Calculated properties

HfTiSi2O8 (space group P2, No. 3) was studied in PBE0, where its theoretical energy band gap equals 4.98 eV. PbGe4S5 (space group I4/mmm, No. 139) (on the lattice of PbSn4S5) was studied in PBEsol, where its theoretical energy band gap equals 0.27 eV. Within GW (G0W0 from PBE), Tl2TeCl6 (space group Fm-3m, No. 225) is found to have a theoretical energy band gap of 3.32 eV. MoSnS3Se (space group Pm) was studied in rVV10, where its theoretical energy band gap equals 0.00 eV. Within vdW-DF-cx, InBN2 (space group P-6m2, No. 187) is found to have a theoretical energy band gap of 0.00 eV. HfTaSi (space group Amm2, No. 38) (-3% uniaxial strain along [010]) was studied in PBE, where its theoretical energy band gap equals 0.00 eV. Within HSE06, a freestanding sheet of Sn2BiNbO6 is found to have a theoretical energy band gap of 3.75 eV. Within PBEsol+D3(BJ), ScGaZnO4 (space group R3m, No. 160) is found to have a theoretical energy band gap of 2.44 eV.